Simulation summary

Compound  Symmetry  Functional  Remark  Result
CuN2F2  #12  r2SCAN+rVV10 shifted to the HSE06 gap  -  static refractive index n(0) 1.48; electronic dielectric constant 2.18; optical constant n at 589 nm 1.49; long-wavelength refractive-index anisotropy 0.073; birefringence (λ = 589 nm) 0.073; reciprocal dispersive power 66
Pb2Tb2O7  Fd-3m  r2SCAN shifted to the HSE06 gap  4f levels left out  static refractive index n(0) 2.17; electronic dielectric constant 4.69; optical constant n at 589 nm 2.26; photon energy hν at the 1 per micron onset of direct absorption 3.00 eV; calculated E_onset − E_g 0.71 eV; photon energy hν at the 10 per micron onset of direct absorption 3.52 eV
Np2PON  P3m1  r2SCAN shifted to the HSE06 gap  -  static refractive index n(0) 3.63; electronic dielectric constant 13.2; optical constant n at 589 nm 4.13; long-wavelength refractive-index anisotropy 0.099; birefringence (λ = 589 nm) 0.022; photon energy hν at the 1 per micron onset of direct absorption 1.52 eV
C19H18ClNO  P-1  r2SCAN+rVV10 shifted to the HSE06 gap  -  static refractive index n(0) 1.80; electronic dielectric constant 3.25; optical constant n at 589 nm 1.85; long-wavelength refractive-index anisotropy 0.173; birefringence (λ = 589 nm) 0.195; reciprocal dispersive power 22
magnesium niobium molybdenum oxide Mg2Nb2MoO8  #15  r2SCAN+U shifted to the HSE06 gap  -  static refractive index n(0) 2.51; electronic dielectric constant 6.32; optical constant n at 589 nm 2.16; long-wavelength refractive-index anisotropy 0.330; birefringence (λ = 589 nm) 0.328; photon energy hν at the 1 per micron onset of direct absorption 1.43 eV
sodium scandium plutonium chloride NaScPuCl6  #163  r2SCAN+rVV10 shifted to the HSE06 gap  -  static refractive index n(0) 2.23; electronic dielectric constant 4.96; optical constant n at 589 nm 1.74; long-wavelength refractive-index anisotropy 0.933; birefringence (λ = 589 nm) 0.829; photon energy hν at the 1 per micron onset of direct absorption 1.07 eV
terbium sulfide Tb2S3  #62  r2SCAN shifted to the HSE06 gap  -  static refractive index n(0) 2.66; electronic dielectric constant 7.09; optical constant n at 589 nm 2.96; long-wavelength refractive-index anisotropy 0.057; birefringence (λ = 589 nm) 0.115; photon energy hν at the 1 per micron onset of direct absorption 2.04 eV
BaMgSnTe3  P21/m  r2SCAN+rVV10 shifted to the HSE06 gap  -  static refractive index n(0) 2.87; electronic dielectric constant 8.21; optical constant n at 589 nm 3.40; long-wavelength refractive-index anisotropy 0.219; birefringence (λ = 589 nm) 0.478; photon energy hν at the 1 per micron onset of direct absorption 2.31 eV